Calculated properties

ordered Ga0.5Al0.5 in R-3m, (10-10) surface plane, film 6.7 angstroms in thickness
functional: PBE
theoretical energy gap: 0.00 eV